First-principles data

When AlInSbBi (Pmm2) is calculated with LDA, the arithmetic mean of the Voigt and Reuss shear moduli is 21.23 GPa, the E_VRH is 55.21 GPa, the Poisson's ratio (Voigt–Reuss–Hill average) is 0.300, the vL (polycrystal) is 3.518 km s⁻¹, the speed of sound (shear waves, polycrystal) is 1.880 km s⁻¹ and the Debye temperature from elastic constants is 195.6 K.

When CaPtGa6 intermetallic (P4/mmm, tetragonal) is calculated with MACE-MPA-0 (machine-learned potential), the arithmetic mean of the Voigt and Reuss shear moduli is 25.15 GPa, the E_VRH is 66.59 GPa, the elastic stiffness constant C11 is 91.44 GPa, the elastic stiffness constant C12 is 36.72 GPa, the elastic stiffness constant C13 is 53.35 GPa and the elastic stiffness constant C33 is 103.8 GPa.

We ran PET-OMat-S (machine-learned potential) on the sodium calcium chloride Na2CaCl4 (Cmmm, orthorhombic) and found that its arithmetic mean of the Voigt and Reuss shear moduli is 9.53 GPa, its E_VRH is 23.63 GPa, its Poisson's ratio (Voigt–Reuss–Hill average) is 0.240, its vL (polycrystal) is 3.751 km s⁻¹, its speed of sound (shear waves, polycrystal) is 2.194 km s⁻¹ and its Debye temperature from elastic constants is 240.5 K.

When the lithium zinc aluminum selenide LiZn2AlSe4 (I-4, tetragonal) is calculated with optB88-vdW, the arithmetic mean of the Voigt and Reuss shear moduli is 21.57 GPa, the E_VRH is 56.41 GPa, the elastic stiffness constant C11 is 66.71 GPa, the elastic stiffness constant C12 is 41.50 GPa and the elastic stiffness constant C13 is 38.94 GPa.

We ran MACE-MPA-0 (machine-learned potential) on BaCu4P2 (Cmmm) and found that its arithmetic mean of the Voigt and Reuss shear moduli is 30.64 GPa, its E_VRH is 79.34 GPa, its Poisson's ratio (Voigt–Reuss–Hill average) is 0.295, its vL (polycrystal) is 4.183 km s⁻¹, its speed of sound (shear waves, polycrystal) is 2.256 km s⁻¹ and its Debye temperature from elastic constants is 286.8 K.

We ran PBEsol on SrGeCl6 (Fm-3m) and found that its arithmetic mean of the Voigt and Reuss shear moduli is 8.31 GPa, its E_VRH is 22.48 GPa, its elastic stiffness constant C11 is 65.08 GPa, its elastic stiffness constant C12 is 5.43 GPa and its elastic stiffness constant C44 is 2.14 GPa.

We ran PBEsol on ordered In0.6Ga0.4As0.2P0.8 (R3m, rhombohedral) and found that its arithmetic mean of the Voigt and Reuss shear moduli is 36.08 GPa, its E_VRH is 92.13 GPa, its elastic stiffness constant C11 is 120.5 GPa, its elastic stiffness constant C12 is 42.99 GPa, its elastic stiffness constant C13 is 38.41 GPa and its elastic stiffness constant C33 is 138.7 GPa.

When the scandium indium fluoride ScInF4 (C2/c, monoclinic) is calculated with PET-MAD-S 1.6 (machine-learned potential), the arithmetic mean of the Voigt and Reuss shear moduli is 19.68 GPa, the E_VRH is 46.82 GPa, the Poisson's ratio (Voigt–Reuss–Hill average) is 0.190, the vL (polycrystal) is 3.571 km s⁻¹, the speed of sound (shear waves, polycrystal) is 2.210 km s⁻¹ and the Debye temperature from elastic constants is 286.8 K.

We ran PET-MAD-S 1.6 (machine-learned potential) on ordered In0.5Al0.25Ga0.25S (I-42m, tetragonal) and found that its arithmetic mean of the Voigt and Reuss shear moduli is 21.81 GPa, its E_VRH is 54.96 GPa, its elastic stiffness constant C11 is 68.98 GPa, its elastic stiffness constant C12 is 27.91 GPa, its elastic stiffness constant C13 is 8.50 GPa and its elastic stiffness constant C33 is 118.8 GPa.

When the lithium aluminum carbide LiAlC (F-43m, cubic) is calculated with PET-OMat-S (machine-learned potential), the arithmetic mean of the Voigt and Reuss shear moduli is 121.8 GPa, the E_VRH is 274.7 GPa, the elastic stiffness constant C11 is 338.4 GPa, the elastic stiffness constant C12 is 15.43 GPa, the elastic stiffness constant C44 is 100.7 GPa and the Poisson's ratio (Voigt–Reuss–Hill average) is 0.128.

We ran PBEsol on Cd2SiTe4 (I-42m, tetragonal) and found that its arithmetic mean of the Voigt and Reuss shear moduli is 12.08 GPa, its E_VRH is 31.31 GPa, its elastic stiffness constant C11 is 40.85 GPa, its elastic stiffness constant C12 is 13.33 GPa and its elastic stiffness constant C13 is 22.26 GPa.

When Cu2GePSr (I4mm, tetragonal) is calculated with MACE-MPA-0 (machine-learned potential), the arithmetic mean of the Voigt and Reuss shear moduli is 39.92 GPa, the E_VRH is 100.8 GPa, the elastic stiffness constant C11 is 133.1 GPa, the elastic stiffness constant C12 is 24.04 GPa, the elastic stiffness constant C13 is 53.53 GPa and the elastic stiffness constant C33 is 107.4 GPa.

When the cadmium vanadium telluride CdV2Te4 (C2/m, monoclinic) is calculated with MACE-MPA-0 (machine-learned potential), the arithmetic mean of the Voigt and Reuss shear moduli is 10.89 GPa, the E_VRH is 29.63 GPa, the Poisson's ratio (Voigt–Reuss–Hill average) is 0.361, the vL (polycrystal) is 2.781 km s⁻¹, the speed of sound (shear waves, polycrystal) is 1.296 km s⁻¹ and the Debye temperature from elastic constants is 145.7 K.

We ran PET-OMat-S (machine-learned potential) on half-Heusler GePdZr and found that its arithmetic mean of the Voigt and Reuss shear moduli is 50.36 GPa, its E_VRH is 133.1 GPa, its elastic stiffness constant C11 is 171.9 GPa, its elastic stiffness constant C12 is 101.0 GPa, its elastic stiffness constant C44 is 63.69 GPa and its Poisson's ratio (Voigt–Reuss–Hill average) is 0.322.

We ran LDA on TaMnIrAl intermetallic (F-43m, cubic) and found that its arithmetic mean of the Voigt and Reuss shear moduli is 131.5 GPa, its E_VRH is 339.0 GPa, its elastic stiffness constant C11 is 442.4 GPa, its elastic stiffness constant C12 is 181.3 GPa, its elastic stiffness constant C44 is 132.1 GPa and its Poisson's ratio (Voigt–Reuss–Hill average) is 0.289.

We ran HISS on ordered Ba0.25Ca0.75Si2 (R32, rhombohedral) and found that its arithmetic mean of the Voigt and Reuss shear moduli is 31.99 GPa, its E_VRH is 82.92 GPa, its maximum zone-centre phonon frequency ω_max of the modelled cell is 457.4 cm^-1, its E_mix (ref. BaSi2 and CaSi2, both P4332) is 7.337 meV atom⁻¹, its Poisson's ratio (Voigt–Reuss–Hill average) is 0.296 and its vL (polycrystal) is 6.076 km s⁻¹.

We ran PET-OMat-S (machine-learned potential) on the nickel silicide Ni2Si3 (P63/mmc, hexagonal) and found that its arithmetic mean of the Voigt and Reuss shear moduli is 57.81 GPa, its E_VRH is 153.9 GPa, its elastic stiffness constant C11 is 217.1 GPa, its elastic stiffness constant C12 is 157.7 GPa, its elastic stiffness constant C13 is 79.17 GPa and its elastic stiffness constant C33 is 304.5 GPa.

We ran PET-OMAD-S (machine-learned potential) on LaCuAl6 (P4/mmm) and found that its arithmetic mean of the Voigt and Reuss shear moduli is 32.17 GPa, its E_VRH is 84.23 GPa, its elastic stiffness constant C11 is 109.0 GPa, its elastic stiffness constant C12 is 44.22 GPa, its elastic stiffness constant C13 is 61.23 GPa and its elastic stiffness constant C33 is 115.1 GPa.

We ran PET-OMat-S (machine-learned potential) on Pt5Al3 intermetallic (Cmmm, orthorhombic) and found that its arithmetic mean of the Voigt and Reuss shear moduli is 79.80 GPa, its E_VRH is 211.0 GPa, its Poisson's ratio (Voigt–Reuss–Hill average) is 0.322, its vL (polycrystal) is 4.534 km s⁻¹, its speed of sound (shear waves, polycrystal) is 2.324 km s⁻¹ and its Debye temperature from elastic constants is 315.4 K.

When L12 Pd3Sn is calculated with PBEsol, the arithmetic mean of the Voigt and Reuss shear moduli is 67.60 GPa, the E_VRH is 180.2 GPa, the elastic stiffness constant C11 is 246.2 GPa, the elastic stiffness constant C12 is 146.2 GPa, the elastic stiffness constant C44 is 82.70 GPa and the Poisson's ratio (Voigt–Reuss–Hill average) is 0.333.

When ScTaO4 (P21/c) is calculated with PET-MAD-S 1.6+D3(BJ) (machine-learned potential), the arithmetic mean of the Voigt and Reuss shear moduli is 96.26 GPa, the E_VRH is 249.3 GPa, the Poisson's ratio (Voigt–Reuss–Hill average) is 0.295, the vL (polycrystal) is 6.972 km s⁻¹, the speed of sound (shear waves, polycrystal) is 3.760 km s⁻¹ and the Debye temperature from elastic constants is 549.1 K.

We ran CHGNet 0.3.0 (machine-learned potential) on Cl3FRb2V (Immm, orthorhombic) (remark: not the ground state) and found that its arithmetic mean of the Voigt and Reuss shear moduli is 7.81 GPa, its E_VRH is 20.84 GPa, its Poisson's ratio (Voigt–Reuss–Hill average) is 0.334, its vL (polycrystal) is 3.214 km s⁻¹, its speed of sound (shear waves, polycrystal) is 1.605 km s⁻¹ and its Debye temperature from elastic constants is 178.3 K.

When Br2Cl2Cs2I2S (Fmmm, orthorhombic) is calculated with PBEsol, the arithmetic mean of the Voigt and Reuss shear moduli is 7.97 GPa, the E_VRH is 20.49 GPa, the maximum zone-centre phonon frequency ω_max of the modelled cell is 281.4 cm^-1, the Poisson's ratio (Voigt–Reuss–Hill average) is 0.285, the vL (polycrystal) is 2.478 km s⁻¹ and the speed of sound (shear waves, polycrystal) is 1.359 km s⁻¹.

When Nb2MoSi6 (C222) is calculated with PET-OMAD-S (machine-learned potential), the arithmetic mean of the Voigt and Reuss shear moduli is 122.5 GPa, the E_VRH is 297.3 GPa, the Poisson's ratio (Voigt–Reuss–Hill average) is 0.214, the vL (polycrystal) is 7.525 km s⁻¹, the speed of sound (shear waves, polycrystal) is 4.541 km s⁻¹ and the Debye temperature from elastic constants is 620.4 K.